crystal; space group; case; functional; total magnetic moment per atom [μB per atom]
MoMn; Cmmm; +0.5% uniaxial strain along [100]; LDA; 0.63